1. migration of the complex of substitutional Si and a vacancy on Al sites along the Σ3 (112) symmetric tilt grain boundary about [11̄0] in CsCl-structured IrAl: PBEsol (remark: not checked against measurements) segregation energy from the same defect in bulk IrAl (negative if bound) 0.06 eV